Computed values

- PdZnSb2 in P-3m1: HSE06 hybrid DFT computed electronic band gap 0.0 eV
- BaPb2O3 in No. 71: HSE06 hybrid DFT computed electronic band gap 1.6 eV
- BeZnCd4Se6 in No. 8, on the lattice of BeZnCd4S6: DFT (PBEsol) computed electronic band gap 1.4 eV
- AlB2P2As in I-4m2, +1% biaxial strain in the (001) plane: SCAN computed electronic band gap 0.9 eV